Calculated properties

dissociation step *SiCl2N(CH3)2 → *N(CH3)2 + *SiCl2 on the (0001) facet of Ti5Si3 terminated by both Si and Ti by rev-vdW-DF2 (remark: not checked against measurements; the program warned about an electronic state) => reaction energy for separately adsorbed reactants and products -0.24 eV
H abstraction from CH3OH* forming CH3O* and H* on Rh(211) functionalized with 1.7 acac per nm², 1.78 nm² cell, acac: acetylacetonate by r2SCAN+rVV10//rev-vdW-DF2 (remark: the same calculation in rev-vdW-DF2 missed its lab check on clean surfaces' barriers; the barrier may be too high, as the path starts above the reactants' lowest state; the slab's lower magnetic state isn't used; the clean surface's cell may differ in width) => change in transition-state energy from the clean surface, with both energies relative to the gas 0.06 eV
wurtzite ZnO (space group P63mc), N on O's site next to S on O's site, charge -1, C1 symmetry, local vibrational mode: the 3rd highest of 4 by r2SCAN (remark: its lab check passed, but had no case like this) => harmonic wavenumber ν̃ 634 cm⁻¹, harmonic LVM frequency (defect nitrogen as ¹⁵N instead of ¹⁴N) 617 cm⁻¹
TaB2 (space group #191), point defect Na_{i} by RPBE on r2SCAN geometries (remark: not checked against measurements; it pushes an atom of B off its site) => Na defect formation energy (reference: elemental bulk Na) 11.43 eV
fluorine-terminated rutile SnO2(110) at 9.3 F nm⁻², ligand transfer F* + Sn(acac)2 → acac* + SnF(acac), which hands acac to a top Sn atom (originally bonded to 5 O and 1 F), 1.29 nm² surface cell by rev-vdW-DF2//r2SCAN+rVV10 (remark: r2SCAN+rVV10 missed its lab check on barriers; a higher saddle may lie on the way; a lower path may exist; a structure isn't fully relaxed; its electronic state is in doubt; sensitive to the slab's thickness; the saddle may be that of another motion) => overall energy barrier, desorption included (largest energy rise from any state to any later state) 3.89 eV
gas-phase formation of NbH2Cl3 and BH2Cl from NbHCl4 and BH3 via ligand exchange by collision-limit rate theory on ωB97M-V//ωB97X-D3(BJ) (remark: not checked against measurements; no saddle was found, and the real rate may be far lower) => base-10 logarithm of an upper limit to the limiting high-pressure rate constant k_∞ in cm³ molecule⁻¹ s⁻¹ at 100 °C -11.2, base-10 logarithm of an upper limit to the limiting high-pressure rate constant k_∞ in cm³ molecule⁻¹ s⁻¹ at 200 °C -10.5, base-10 logarithm of an upper limit to the limiting high-pressure rate constant k_∞ in cm³ molecule⁻¹ s⁻¹ at 300 °C -10.1, base-10 logarithm of an upper limit to the limiting high-pressure rate constant k_∞ in cm³ molecule⁻¹ s⁻¹ at 400 °C -9.8
gaseous TiCl3(dmp)⁻, doublet, anion of: trichloro(3-dimethylaminopropyl)titanium by ωB97X-D3(BJ) => center-to-ligand d_min(Ti–Cl) 2.350 Å, maximum centre-to-ligand Ti–Cl distance 2.364 Å, central atom–ligand distance d(Ti–C) 2.150 Å, distance between Ti and N 2.352 Å, C-Ti-Cl bond angle (min.) 90 °, maximum C–Ti–Cl valence angle 135 °
IrAl3 (space group #194), unsupported (11-20) film with a thickness of 1.07 nm, made, 5-layer slab by RPBE on rescaled r2SCAN geometries => Fermi-level DOS per atom 0.241 states/(eV atom)